{"formula": "gas-phase dissociative electron attachment e⁻ + Se(SiMe3)Cl → Se(SiMe3)⁻ + Cl", "xc": "CCSD(T)//ωB97X-D3(BJ)", "remark": "not checked against measurements", "minimum energy thermochemically required for the reaction at 0 K [eV]": 0.09}
{"formula": "gas-phase dissociative ionization e⁻ + Mo(EtCp)H2 → MoH2 + EtCp⁺ + 2 e⁻", "xc": "r2SCAN-D4//ωB97X-D3(BJ)", "remark": "not checked against measurements; a ground state's spin is unsure", "minimum energy thermochemically required for the reaction at 0 K [eV]": 10.96}
{"formula": "the gas-phase dissociative electron attachment e⁻ + InCl3(OH2) → InCl2(OH2) + Cl⁻", "xc": "CCSD(T)//ωB97X-D3(BJ)", "remark": "not checked against measurements", "minimum energy thermochemically required for the reaction at 0 K [eV]": 0.34}
{"formula": "the gas-phase dissociative ionization e⁻ + WF5(OH) → WF5 + OH⁺ + 2 e⁻", "xc": "B2GP-PLYP-D3(BJ)//ωB97X-D3(BJ)", "remark": "not checked against measurements", "minimum energy thermochemically required for the reaction at 0 K [eV]": 17.12}
{"formula": "gas-phase dissociative electron attachment e⁻ + Mo(NtBu)2(OH)2 → Mo(NtBu)2(OH) + OH⁻", "xc": "r2SCAN-D4//ωB97X-D3(BJ)", "remark": "not checked against measurements", "minimum energy thermochemically required for the reaction at 0 K [eV]": 2.81}
{"formula": "gas-phase dissociative electron attachment e⁻ + BMe2(OiPr) → BMe2⁻ + OiPr", "xc": "CCSD(T)//ωB97X-D3(BJ)", "remark": "not checked against measurements", "minimum energy thermochemically required for the reaction at 0 K [eV]": 5.82}
{"formula": "the gas-phase ion-pair formation e⁻ + 2-C4F8 → CF3CFCFCF2⁺ + F⁻ + e⁻", "case": "parent molecule: (E)-octafluoro-2-butene", "xc": "ωB97M-V//ωB97X-D3(BJ)", "remark": "not checked against measurements", "minimum energy thermochemically required for the reaction at 0 K [eV]": 9.88}
{"formula": "gas-phase dissociative ionization e⁻ + GeMe2I2 → GeMe2I⁺ + I + 2 e⁻", "xc": "ωB97M-V//ωB97X-D3(BJ)", "remark": "not checked against measurements", "minimum energy thermochemically required for the reaction at 0 K [eV]": 9.59}
{"formula": "gas-phase dissociative ionization e⁻ + SnMe3(GeH3) → SnMe2(GeH3)⁺ + CH3 + 2 e⁻", "xc": "ωB97M-V//ωB97X-D3(BJ)", "remark": "not checked against measurements", "minimum energy thermochemically required for the reaction at 0 K [eV]": 9.32}
{"formula": "GeCl3⁺ + OCH2CF3 + 2e⁻ channel in electron ionization of gas-phase GeCl3(OCH2CF3)", "xc": "B2GP-PLYP-D3(BJ)//ωB97X-D3(BJ)", "remark": "not checked against measurements", "minimum energy thermochemically required for the reaction at 0 K [eV]": 12.19}
{"formula": "gas-phase dissociative electron attachment e⁻ + GaCl2(StBu) → GaCl2 + StBu⁻", "xc": "ωB97M-V//ωB97X-D3(BJ)", "remark": "not checked against measurements", "minimum energy thermochemically required for the reaction at 0 K [eV]": 1.29}
{"formula": "gas-phase ion-pair formation e⁻ + Ta(CH2Ph)Cl4 → TaCl4⁻ + CH2Ph⁺ + e⁻", "xc": "PBE0-D3(BJ)//ωB97X-D3(BJ)", "remark": "not checked against measurements; a ground state's spin is unsure", "minimum energy thermochemically required for the reaction at 0 K [eV]": 7.47}
{"formula": "gas-phase dissociative electron attachment e⁻ + MoO2(acac) → MoO2 + acac⁻", "case": "acac: acetylacetonato", "xc": "B2GP-PLYP-D3(BJ)//ωB97X-D3(BJ)", "remark": "not checked against measurements", "minimum energy thermochemically required for the reaction at 0 K [eV]": 2.57}
{"formula": "the gas-phase dissociative ionization e⁻ + Mo(C4H6)(CO)3 → Mo(CO)3⁺ + 1,3-C4H6 + 2 e⁻", "case": "ligand: butadiene", "xc": "B2GP-PLYP-D3(BJ)//ωB97X-D3(BJ)", "remark": "not checked against measurements", "minimum energy thermochemically required for the reaction at 0 K [eV]": 10.71}
{"formula": "dissociative ionization of gaseous TaF2Cl2 into TaF2Cl + Cl⁺ + 2 e⁻ by electron impact", "xc": "B2GP-PLYP-D3(BJ)//ωB97X-D3(BJ)", "remark": "not checked against measurements", "minimum energy thermochemically required for the reaction at 0 K [eV]": 17.12}
{"formula": "gas-phase dissociative electron attachment e⁻ + SnEtCl → SnEt⁻ + Cl", "xc": "ωB97M-V//ωB97X-D3(BJ)", "remark": "not checked against measurements", "minimum energy thermochemically required for the reaction at 0 K [eV]": 3.12}
{"formula": "reaction SnCl3(OH)(g) + e⁻ → SnCl2(OH)⁺(g) + Cl⁻(g) + e⁻", "xc": "r2SCAN-D4//ωB97X-D3(BJ)", "remark": "not checked against measurements", "minimum energy thermochemically required for the reaction at 0 K [eV]": 8.52}
{"formula": "gas-phase electron-impact dissociative ionization e + IrO2H → Ir(O)H⁺ + O + 2e", "xc": "PBE0-D3(BJ)//ωB97X-D3(BJ)", "remark": "not checked against measurements", "minimum energy thermochemically required for the reaction at 0 K [eV]": 15.00}
{"formula": "gas-phase dissociative electron attachment e⁻ + nPr → C2H5⁻ + CH2", "case": "parent molecule: propyl radical", "xc": "ωB97M-V//ωB97X-D3(BJ)", "remark": "not checked against measurements", "minimum energy thermochemically required for the reaction at 0 K [eV]": 4.44}
{"formula": "the gas-phase dissociative ionization e⁻ + Mo(EtCp)(CO)(NO) → Mo(EtCp)(NO) + CO⁺ + 2 e⁻", "xc": "r2SCAN-D4//ωB97X-D3(BJ)", "remark": "not checked against measurements; the double hybrid and the other functionals disagree; a ground state's spin is unsure", "minimum energy thermochemically required for the reaction at 0 K [eV]": 16.19}
{"formula": "the gas-phase dissociative ionization e⁻ + W(CO)5(NH3) → W(CO)5 + NH3⁺ + 2 e⁻", "xc": "ωB97M-V//ωB97X-D3(BJ)", "remark": "not checked against measurements", "minimum energy thermochemically required for the reaction at 0 K [eV]": 11.50}
{"formula": "gas-phase dissociative electron attachment e⁻ + TeMeBr → TeMe + Br⁻", "xc": "B2GP-PLYP-D3(BJ)//ωB97X-D3(BJ)", "remark": "not checked against measurements", "minimum energy thermochemically required for the reaction at 0 K [eV]": -1.11}
{"formula": "the gas-phase dissociative ionization e⁻ + IrCl(OH) → IrCl + OH⁺ + 2 e⁻", "xc": "PBE0-D3(BJ)//ωB97X-D3(BJ)", "remark": "not checked against measurements", "minimum energy thermochemically required for the reaction at 0 K [eV]": 16.76}
{"formula": "gas-phase dissociative electron attachment e⁻ + GaBr3(NCMe) → GaBr2(NCMe)⁻ (as loosely held pieces) + Br", "case": "NCMe: acetonitrile", "xc": "r2SCAN-D4//ωB97X-D3(BJ)", "remark": "not checked against measurements", "minimum energy thermochemically required for the reaction at 0 K [eV]": 0.81}
{"formula": "gas-phase dissociative ionization e⁻ + Co(allyl)(CO)2 → Co(CO)2⁺ + allyl + 2 e⁻", "xc": "r2SCAN-D4//ωB97X-D3(BJ)", "remark": "not checked against measurements", "minimum energy thermochemically required for the reaction at 0 K [eV]": 10.13}
{"formula": "the gas-phase dissociative electron attachment e⁻ + CrMe2 → CrMe⁻ + CH3", "xc": "B2GP-PLYP-D3(BJ)//ωB97X-D3(BJ)", "remark": "not checked against measurements; spin-contaminated", "minimum energy thermochemically required for the reaction at 0 K [eV]": 1.51}
{"formula": "the gas-phase dissociative ionization e⁻ + AlHF → AlF⁺ + H + 2 e⁻", "xc": "r2SCAN-D4//ωB97X-D3(BJ)", "remark": "not checked against measurements", "minimum energy thermochemically required for the reaction at 0 K [eV]": 11.05}
{"formula": "gas-phase dissociative ionization e⁻ + SnH(NMe2) → Sn(NMe2) + H⁺ + 2 e⁻", "xc": "PBE0-D3(BJ)//ωB97X-D3(BJ)", "remark": "not checked against measurements", "minimum energy thermochemically required for the reaction at 0 K [eV]": 16.25}
{"formula": "gas-phase dissociative ionization e⁻ + SnCpMe3 → SnMe3⁺ + Cp + 2 e⁻", "xc": "B2GP-PLYP-D3(BJ)//ωB97X-D3(BJ)", "remark": "not checked against measurements", "minimum energy thermochemically required for the reaction at 0 K [eV]": 8.85}
{"formula": "the gas-phase ion-pair formation e⁻ + InH(NH2) → InH⁺ + NH2⁻ + e⁻", "xc": "ωB97M-V//ωB97X-D3(BJ)", "remark": "not checked against measurements", "minimum energy thermochemically required for the reaction at 0 K [eV]": 9.01}
{"formula": "the gas-phase dissociative ionization e⁻ + EtCpH → C6H7 (SMILES [CH2]C1=CC=CC1) + CH3⁺ + 2 e⁻", "case": "parent molecule: 1-ethylcyclopentadiene", "xc": "r2SCAN-D4//ωB97X-D3(BJ)", "minimum energy thermochemically required for the reaction at 0 K [eV]": 12.64}
{"formula": "dissociative ionization of gaseous SOF4 into SOF3 + F⁺ + 2 e⁻ by electron impact", "xc": "PBE0-D3(BJ)//ωB97X-D3(BJ)", "remark": "not checked against measurements", "minimum energy thermochemically required for the reaction at 0 K [eV]": 20.95}